1. Ta2WS6, sheet: PBEsol (remark: doubtful: the cell and its end members may not have kept one structure) energy of mixing from WS2 and TaS2 as such sheets 15.33 meV/atom